Computed values

r2SCAN+rVV10 run on amorphous Si3N4, surface groups: 4.3 NH2/nm² + 4.3 NH/nm², reaction N-H* + SiMe2(NMe2)2 → N-SiMe2(NMe2)* + HNMe2 (SiMe2(NMe2)2 = bis(dimethylamino)dimethylsilane), 1.16 nm² periodic slab model (remark: this method missed its lab check on barriers; its edge-sharing tetrahedra may be unusually reactive; one patch of a glass that a learned potential made; the slab has a lower form) finished: activation barrier relative to the adsorbed state = 1.43 eV, transition-state energy relative to the separated reactants = 0.68 eV
transition-state theory on HSE06-D3(BJ)//r2SCAN+rVV10 run on non-crystalline SiO2 with 4.1 surface OH groups per square nanometer, diethyl sulfide adsorbed, at a gas pressure of 10 Pa, in a 1.45 nm² simulation cell (remark: not checked against measurements; one patch of a glass that a learned potential made; the slab has a lower form) finished: log10 of the equilibrium fractional coverage by the intact molecule at 250 °C, ignoring reactions = -2.2
optB88-vdW//r2SCAN+rVV10 run on bare Ru(0001), reaction HfCl4 → HfCl3* + Cl* at a full inhibitor layer of butanethiol (bound by BuSH → C4H9S* + ½ H2; 5.7 per nm²), 1.57 nm² cell (remark: not checked against measurements; the inhibitors move aside, over an unknown barrier) finished: reaction energy with the products still adsorbed, referenced to the separated reactants = 1.08 eV
HSE06 on r2SCAN+rVV10 geometries run on anatase cell of 12 TiO2 units in which lead replaces 1 of the titanium atoms and 1 oxygen atom is missing, lowest-energy configuration found, zero stress, space group P1 (remark: not checked against measurements; the anatase cell is partly reconstructed) finished: calculated VBM–CBM gap = 4.05 eV
r2SCAN+rVV10 run on monoclinic ZrO2 (P21/c) alloyed with In and Ta at 3.12% and 3.12% of the metal sites, respectively, zero stress, one Zr30InTaO64 special quasirandom structure (SQS) (remark: not checked against measurements) finished: minimum pseudocubic lattice parameter = 5.123 Å, intermediate axis length of the pseudocubic unit cell = 5.228 Å, largest of the three pseudocubic cell lengths = 5.286 Å
HSE06 ΔSCF on r2SCAN geometries run on GaAs, (O_As + Si_Ga) complex, charge +2, atom: O with 1 Si at 1.63 Å and 1 Ga at 1.99 Å, part of the defect (remark: such values missed their lab check; one k-point can split like atoms by about 0.3 eV) finished: O 1s BE shift referenced to the oxygen-on-arsenic defect with charge +1 = 0.29 eV
LAK run on a stack of orthorhombic Hf0.5Zr0.5O2 between W(001) electrodes, interface 2 (remark: one small model of the interface; the same calculation in HSE06 failed its lab check on electron barriers) finished: p-type Schottky barrier height (Fermi level to oxide VBM) = 3.28 eV
r2SCAN+rVV10 run on clean Cu(111), reaction RuO4 → RuO3* + O* at a full inhibitor layer of pyrrole (bound by pyrrole → C4H4N* + ½ H2; 4.0 per nm²), less one molecule per cell,, 1.48 nm² periodic slab model finished: QTAIM charge of the reacting Ru atom at the transition state = 1.53 e, QTAIM charge of the reacting O atom at the transition state = -1.03 e